First-principles data

Compound & Symmetry & System & Functional & Remark & Result \\
\hline
Fe4PtNi5 & P2/m & -1.5% biaxial strain in the (100) plane & EAM (force field) & - & energy relative to the unstrained cell 5.210 meV/atom; mean in-plane stress, positive in tension -5.037 GPa \\
hexagonal RbBiTe$_{2}$ & P6$_{3}$/mmc & - & PBE & - & elastic constant C13 15.57 GPa; elastic constant C33 41.88 GPa; elastic constant C44 14.95 GPa; Poisson's ratio (Hill average) 0.261; longitudinal speed of sound in a polycrystal 2.753 km/s; transverse speed of sound in a polycrystal 1.567 km/s \\
TaNb2VN4 & R3m & at 4.5 GPa & SCAN & - & density of states within about 0.2 eV of the Fermi level 0.578 states/eV per atom \\
tetragonal ordered Cd$_{0.8}$Hg$_{0.2}$Se & I$\bar{4}$m2 & +2% biaxial strain parallel to (100) & CHGNet 0.3.0 (machine-learned potential) & - & volume 30.4 Å³/atom \\
Ba3Hf3Al2 & P-4m2 & at 3 GPa & PBEsol & - & lattice constant a 4.763 Å; lattice constant c 9.131 Å; density 8.027 g/cm³; mean distance to the nearest neighbour 3.176 Å; shortest distance from Hf to its first shell of neighbours 3.052 Å; longest distance from Hf to its first shell of neighbours 3.368 Å \\
tetragonal PbSn$_{4}$Te$_{5}$ & I4/mmm & +1% biaxial strain parallel to (100) & rSCAN & - & energy relative to the unstrained cell 1.757 meV/atom; mean in-plane stress, positive in tension 0.853 GPa \\
cubic LiRuZn$_{2}$ & Fm$\bar{3}$m & - & PBE & without LO-TO splitting & highest zone-center phonon frequency 388 cm-1 \\
cubic NaSn$_{3}$ & Pm$\bar{3}$m & at the lattice parameters of NaPb$_{3}$ & PBEsol & - & Poisson's ratio (Hill average) 0.342; longitudinal speed of sound in a polycrystal 2.609 km/s; transverse speed of sound in a polycrystal 1.277 km/s; elastic Debye temperature 139.8 K \\